Calculated properties

Task: estimate the HISS result for a neutral tungsten vacancy defect (VW) (site 1 of 3) in Mo2W5Ta in Pbam (supercell size: 32 atoms).
Answer: density of states N(E) averaged over approximately EF ± 0.4 eV 0.391 states/eV per atom